Relaxed structures from a DFT study of these cases:
- the reaction Sn* + F* + CF3COOH(g) → Sn(CF3COO)* + HF(g) at a top Sn atom (originally bonded to 6 F) on SnF4(001)
- the reaction Sn(CF3COO)* + 3 F* → Sn vacancy + SnF3(CF3COO)(g) at a top Sn atom (originally bonded to 6 F) on SnF4(001)
- the reaction Sn* + 4 F* → Sn vacancy + SnF4(g) at a top Sn atom (originally bonded to 6 F) on SnF4(001)
- the reaction Sn* + 4 F* + CF3COOH(g) → Sn vacancy + SnF3(CF3COO)(g) + HF(g) at a top Sn atom (originally bonded to 6 F) on SnF4(001)
- the etch reaction SnF4(s) + CF3COOH(g) → SnF3(CF3COO)(g) + HF(g) of bulk SnF4 (I4/mmm)
- a top Sn atom (originally bonded to 6 F) carrying 1 CF3COO (the surface has 1 F fewer) on SnF4(001)

They can include metastable forms and reference structures, such as a clean host or a free molecule. Learned potentials proposed many of the starting structures, and made any amorphous part.

A slab (2 C, 122 F, 2 O and 30 Sn atoms), relaxed in r2SCAN+rVV10 with the first 40 atoms held:
156
Lattice="12.8433 0 0 0.0001 12.8432 0 0 0 30" pbc="T T F"
F 6.421 -0.001 6
F 2.568 1.284 6
F 11.558 2.568 6
F 7.705 3.852 6
F 3.853 5.136 6
F 0 6.421 6
F 8.99 7.705 6
F 5.137 8.99 6
F 1.284 10.274 6
F 10.274 11.558 6
Sn 6.421 -0.001 7.871
F 4.495 0.642 7.851
F 10.916 0.641 7.852
Sn 2.568 1.284 7.872
F 0.641 1.926 7.852
F 7.064 1.926 7.851
Sn 11.558 2.568 7.872
F 3.21 3.21 7.852
F 9.632 3.211 7.852
Sn 7.705 3.852 7.872
F 5.779 4.495 7.852
F 12.201 4.494 7.852
Sn 3.852 5.137 7.872
F 1.926 5.779 7.852
F 8.348 5.779 7.852
Sn -0.001 6.421 7.871
F 4.495 7.063 7.851
F 10.916 7.063 7.852
Sn 8.99 7.705 7.872
F 0.642 8.347 7.852
F 7.063 8.348 7.852
Sn 5.137 8.989 7.872
F 3.21 9.632 7.852
F 9.633 9.632 7.852
Sn 1.284 10.274 7.872
F 5.779 10.916 7.852
F 12.201 10.916 7.852
Sn 10.274 11.558 7.872
F 1.927 12.2 7.852
F 8.348 12.2 7.852
F 12.834 0.005 9.807
F 2.569 1.282 9.761
F 8.991 1.276 9.798
F 5.135 2.573 9.818
F 11.557 2.569 9.762
F 1.284 3.85 9.818
F 7.707 3.853 9.761
F 3.853 5.137 9.761
F 10.276 5.149 9.818
F 0 6.422 9.761
F 6.426 6.427 9.828
F 2.568 7.704 9.814
F 8.988 7.707 9.761
F 5.138 8.99 9.762
F 11.549 8.989 9.825
F 1.284 10.273 9.761
F 7.703 10.277 9.838
F 3.861 11.552 9.797
F 10.271 11.557 9.762
F 6.423 12.841 9.761
Sn 12.841 0 11.697
F 4.495 0.641 11.691
F 10.917 0.641 11.703
Sn 8.991 1.291 11.687
F 0.65 1.923 11.707
F 7.064 1.928 11.692
Sn 5.138 2.568 11.708
F 3.212 3.212 11.711
F 9.632 3.217 11.683
Sn 1.284 3.852 11.708
F 5.782 4.494 11.709
F 12.203 4.499 11.706
Sn 10.276 5.14 11.708
F 1.928 5.776 11.706
F 8.348 5.778 11.719
Sn 6.421 6.423 11.718
F 4.492 7.056 11.705
F 10.91 7.067 11.719
Sn 2.567 7.704 11.703
F 0.639 8.343 11.704
F 7.069 8.35 11.729
Sn 11.557 8.992 11.715
F 3.209 9.63 11.702
F 9.624 9.626 11.727
Sn 7.703 10.279 11.728
F 5.774 10.914 11.723
F 12.201 10.916 11.696
Sn 3.847 11.56 11.686
F 1.922 12.203 11.675
F 8.352 12.204 11.723
F 6.405 0.035 13.636
F 9.009 1.326 13.573
F 5.141 2.567 13.598
F 11.579 2.579 13.642
F 1.293 3.85 13.598
F 10.269 5.124 13.598
F 6.421 6.402 13.607
F 2.56 7.695 13.593
F 5.144 8.933 13.641
F 11.566 8.981 13.603
F 7.692 10.302 13.624
F 10.316 11.514 13.641
F 3.806 11.569 13.572
F 0.022 12.84 13.586
F 2.617 1.272 13.669
F 7.693 3.817 13.68
F 3.865 5.139 13.676
F 12.839 6.408 13.662
F 8.976 7.713 13.691
F 1.252 10.275 13.65
F 5.565 10.963 15.409
F 8.443 12.399 15.408
F 10.994 0.613 15.519
Sn 11.579 2.55 15.531
Sn 5.132 8.986 15.532
F 3.181 9.559 15.517
Sn 1.285 10.263 15.539
Sn 10.279 11.549 15.531
Sn 6.453 12.787 15.522
Sn 2.599 1.268 15.557
F 0.674 1.926 15.557
F 3.224 3.2 15.58
F 9.635 3.164 15.569
Sn 7.711 3.825 15.567
F 5.788 4.486 15.6
F 12.2 4.483 15.576
Sn 3.857 5.13 15.564
F 1.929 5.776 15.573
F 8.355 5.757 15.58
Sn 12.838 6.412 15.551
F 10.908 7.045 15.577
F 4.503 7.057 15.615
Sn 8.98 7.7 15.581
F 0.618 8.344 15.571
F 7.04 8.309 15.58
F 9.67 9.617 15.579
F 12.204 10.911 15.615
F 1.959 12.184 15.565
F 4.551 0.663 15.655
F 7.017 1.899 15.654
O 7.522 10.642 17.257
F 2.575 1.261 17.429
F 11.57 2.531 17.404
F 7.732 3.829 17.439
F 3.844 5.118 17.436
F 0.001 6.411 17.423
F 8.99 7.676 17.449
F 5.088 9.089 17.403
F 1.323 10.265 17.412
F 10.223 11.647 17.403
O 6.527 12.647 17.503
C 7.085 11.531 17.943
C 7.116 11.492 19.491
F 7.696 10.38 19.908
F 5.869 11.544 19.964
F 7.797 12.544 19.953

A slab (2 C, 122 F, 2 O and 30 Sn atoms), relaxed in r2SCAN+rVV10 with the first 40 atoms held:
156
Lattice="12.8433 0 0 0.0001 12.8432 0 0 0 30" pbc="T T F"
F 6.421 -0.001 6
F 2.568 1.284 6
F 11.558 2.568 6
F 7.705 3.852 6
F 3.853 5.136 6
F 0 6.421 6
F 8.99 7.705 6
F 5.137 8.99 6
F 1.284 10.274 6
F 10.274 11.558 6
Sn 6.421 -0.001 7.871
F 4.495 0.642 7.851
F 10.916 0.641 7.852
Sn 2.568 1.284 7.872
F 0.641 1.926 7.852
F 7.064 1.926 7.851
Sn 11.558 2.568 7.872
F 3.21 3.21 7.852
F 9.632 3.211 7.852
Sn 7.705 3.852 7.872
F 5.779 4.495 7.852
F 12.201 4.494 7.852
Sn 3.852 5.137 7.872
F 1.926 5.779 7.852
F 8.348 5.779 7.852
Sn -0.001 6.421 7.871
F 4.495 7.063 7.851
F 10.916 7.063 7.852
Sn 8.99 7.705 7.872
F 0.642 8.347 7.852
F 7.063 8.348 7.852
Sn 5.137 8.989 7.872
F 3.21 9.632 7.852
F 9.633 9.632 7.852
Sn 1.284 10.274 7.872
F 5.779 10.916 7.852
F 12.201 10.916 7.852
Sn 10.274 11.558 7.872
F 1.927 12.2 7.852
F 8.348 12.2 7.852
F 2.568 1.282 9.762
F 8.994 1.286 9.817
F 5.13 2.559 9.796
F 11.559 2.567 9.761
F 1.283 3.852 9.812
F 7.704 3.851 9.761
F 3.852 5.137 9.761
F 10.272 5.136 9.817
F 0 6.421 9.761
F 6.426 6.429 9.805
F 2.567 7.715 9.824
F 8.991 7.706 9.761
F 5.135 8.993 9.761
F 11.572 8.988 9.817
F 1.286 10.276 9.761
F 7.698 10.273 9.797
F 3.856 11.561 9.838
F 10.275 11.556 9.761
F 0.007 12.837 9.827
F 6.419 12.841 9.761
Sn 0.002 0 11.717
F 4.494 0.647 11.723
F 10.916 0.638 11.708
Sn 8.99 1.283 11.708
F 0.635 1.928 11.704
F 7.063 1.924 11.691
Sn 5.139 2.574 11.684
F 3.209 3.211 11.7
F 9.633 3.209 11.71
Sn 1.283 3.854 11.702
F 5.781 4.498 11.674
F 12.198 4.492 11.705
Sn 10.274 5.136 11.707
F 1.922 5.781 11.702
F 8.345 5.77 11.706
Sn 6.421 6.422 11.696
F 4.495 7.062 11.695
F 10.921 7.061 11.705
Sn 2.571 7.707 11.714
F 7.063 8.347 11.701
F 0.646 8.354 11.719
Sn 11.562 8.988 11.707
F 3.205 9.639 11.727
F 9.639 9.631 11.682
Sn 7.713 10.272 11.686
F 5.783 10.911 11.722
F 12.2 10.916 11.719
Sn 3.858 11.56 11.729
F 1.929 12.194 11.729
F 8.35 12.199 11.692
F 6.456 0.013 13.636
F 12.824 0 13.606
F 2.514 1.277 13.639
F 8.989 1.279 13.598
F 5.147 2.616 13.57
F 1.274 3.86 13.591
F 10.272 5.127 13.597
F 3.853 5.167 13.649
F 6.418 6.398 13.585
F 2.56 7.697 13.603
F 9 7.684 13.641
F 5.094 8.949 13.639
F 11.545 8.994 13.597
F 7.75 10.253 13.571
F 3.882 11.572 13.624
F 11.559 2.554 13.674
F 7.694 3.803 13.668
F 12.831 6.426 13.661
F 1.291 10.287 13.689
F 10.238 11.571 13.68
F 4.544 0.864 15.409
F 5.988 10.816 15.409
Sn 2.564 1.288 15.53
F 3.136 3.24 15.518
Sn 3.841 5.136 15.538
Sn 12.833 6.425 15.55
Sn 8.971 7.683 15.53
F 7.033 8.265 15.519
Sn 5.128 8.984 15.53
Sn 6.364 12.808 15.523
F 10.908 0.633 15.601
F 0.635 1.917 15.612
Sn 11.551 2.562 15.563
F 9.622 3.195 15.581
Sn 7.689 3.82 15.556
F 5.761 4.46 15.564
F 12.197 4.492 15.569
F 8.349 5.745 15.555
F 1.922 5.802 15.571
F 4.49 7.059 15.611
F 10.905 7.064 15.574
F 0.624 8.356 15.58
F 3.195 9.591 15.576
F 9.584 9.628 15.569
Sn 1.278 10.284 15.579
F 12.178 10.908 15.58
Sn 10.245 11.552 15.568
F 1.887 12.224 15.575
F 7.086 1.867 15.654
F 8.32 12.247 15.657
O 4.218 11.74 17.235
F 2.666 1.329 17.402
F 11.543 2.578 17.435
F 7.681 3.846 17.428
F 3.844 5.102 17.41
F 12.831 6.416 17.422
F 8.953 7.691 17.402
F 5.221 9.038 17.402
F 1.259 10.28 17.448
F 10.251 11.53 17.44
O 6.216 12.74 17.505
C 5.095 12.182 17.932
C 5.026 12.17 19.479
F 5.023 0.584 19.931
F 3.925 11.559 19.881
F 6.089 11.536 19.976

A slab (2 C, 122 F, 2 O and 30 Sn atoms), relaxed in r2SCAN+rVV10 with the first 40 atoms held:
156
Lattice="12.8433 0 0 0.0001 12.8432 0 0 0 30" pbc="T T F"
F 6.421 -0.001 6
F 2.568 1.284 6
F 11.558 2.568 6
F 7.705 3.852 6
F 3.853 5.136 6
F 0 6.421 6
F 8.99 7.705 6
F 5.137 8.99 6
F 1.284 10.274 6
F 10.274 11.558 6
Sn 6.421 -0.001 7.871
F 4.495 0.642 7.851
F 10.916 0.641 7.852
Sn 2.568 1.284 7.872
F 0.641 1.926 7.852
F 7.064 1.926 7.851
Sn 11.558 2.568 7.872
F 3.21 3.21 7.852
F 9.632 3.211 7.852
Sn 7.705 3.852 7.872
F 5.779 4.495 7.852
F 12.201 4.494 7.852
Sn 3.852 5.137 7.872
F 1.926 5.779 7.852
F 8.348 5.779 7.852
Sn -0.001 6.421 7.871
F 4.495 7.063 7.851
F 10.916 7.063 7.852
Sn 8.99 7.705 7.872
F 0.642 8.347 7.852
F 7.063 8.348 7.852
Sn 5.137 8.989 7.872
F 3.21 9.632 7.852
F 9.633 9.632 7.852
Sn 1.284 10.274 7.872
F 5.779 10.916 7.852
F 12.201 10.916 7.852
Sn 10.274 11.558 7.872
F 1.927 12.2 7.852
F 8.348 12.2 7.852
F 0 0 9.8
F 6.421 0 9.761
F 2.572 1.283 9.761
F 8.978 1.28 9.81
F 5.143 2.558 9.833
F 11.556 2.569 9.761
F 1.286 3.852 9.815
F 7.705 3.85 9.761
F 3.854 5.133 9.761
F 10.276 5.144 9.81
F -0.001 6.421 9.761
F 6.421 6.421 9.819
F 2.567 7.698 9.81
F 8.988 7.708 9.761
F 5.138 8.992 9.761
F 11.556 8.99 9.815
F 1.286 10.273 9.761
F 7.699 10.284 9.831
F 3.865 11.563 9.81
F 10.27 11.559 9.761
Sn -0.001 0 11.691
F 4.504 0.635 11.733
F 10.92 0.64 11.682
Sn 8.993 1.288 11.699
F 0.638 1.927 11.693
F 7.064 1.916 11.733
Sn 5.139 2.565 11.722
F 3.213 3.212 11.707
F 9.633 3.218 11.687
Sn 1.285 3.85 11.705
F 5.782 4.493 11.709
F 12.204 4.501 11.702
Sn 10.276 5.141 11.7
F 1.927 5.777 11.706
F 8.35 5.787 11.703
Sn 6.421 6.421 11.709
F 4.491 7.054 11.704
F 10.915 7.067 11.706
Sn 2.566 7.702 11.7
F 0.638 8.341 11.702
F 7.062 8.349 11.708
Sn 11.557 8.993 11.705
F 3.209 9.625 11.687
F 9.629 9.63 11.706
Sn 7.703 10.278 11.721
F 5.779 10.927 11.733
F 12.204 10.915 11.692
Sn 3.849 11.556 11.699
F 1.923 12.204 11.683
F 8.338 12.208 11.734
F -0.001 0 13.581
F 2.54 1.306 13.626
F 9.055 1.321 13.583
F 5.132 2.584 13.612
F 11.594 2.582 13.637
F 1.29 3.859 13.596
F 7.708 3.883 13.637
F 10.278 5.14 13.591
F 6.421 6.421 13.6
F 2.563 7.702 13.591
F 5.134 8.957 13.634
F 11.553 8.984 13.596
F 1.246 10.261 13.636
F 7.711 10.259 13.611
F 3.788 11.523 13.583
F 10.307 11.537 13.624
F 3.859 5.14 13.661
F 12.841 6.422 13.657
F 8.984 7.701 13.661
F 6.419 0.002 13.788
F 4.448 0.53 15.467
F 10.967 0.635 15.536
Sn 2.574 1.272 15.515
F 7.176 1.902 15.507
Sn 11.571 2.569 15.525
F 9.657 3.242 15.541
Sn 7.718 3.849 15.526
Sn 3.858 5.129 15.549
Sn -0.001 6.421 15.545
Sn 8.983 7.713 15.549
Sn 5.124 8.994 15.523
F 3.185 9.602 15.537
Sn 1.272 10.273 15.524
F 5.669 10.939 15.501
Sn 10.269 11.57 15.513
F 1.874 12.208 15.534
F 8.397 12.312 15.457
F 0.66 1.948 15.587
F 3.23 3.195 15.573
F 5.786 4.479 15.579
F 12.211 4.495 15.573
F 1.93 5.776 15.571
F 8.338 5.784 15.589
F 4.503 7.059 15.588
F 10.911 7.066 15.575
F 0.631 8.348 15.574
F 7.055 8.362 15.577
F 9.612 9.647 15.57
F 12.182 10.894 15.589
Sn 6.422 -0.001 15.692
F 2.619 1.232 17.39
F 11.538 2.555 17.399
F 7.723 3.801 17.402
F 3.854 5.125 17.421
F -0.001 6.421 17.418
F 8.985 7.719 17.422
F 5.117 9.046 17.399
F 1.31 10.289 17.398
F 10.219 11.61 17.388
O 5.896 0.945 17.589
O 6.956 11.891 17.578
C 6.431 12.84 18.219
C 6.486 0.021 19.76
F 7.557 0.735 20.114
F 5.395 0.594 20.248
F 6.598 11.636 20.241

A molecule (2 C, 6 F, 2 O and 1 Sn atoms), relaxed in r2SCAN+rVV10:
11
pbc="F F F"
Sn 1.819 0.379 0.667
F 1.611 1.515 2.161
F 2.977 -0.961 1.326
F 2.779 1.073 -0.802
O 0.25 -0.985 0.243
C -0.5 -0.049 -0.188
C -1.904 -0.432 -0.693
F -2.576 -1.03 0.291
F -2.574 0.639 -1.09
F -1.784 -1.279 -1.715
O -0.099 1.131 -0.199
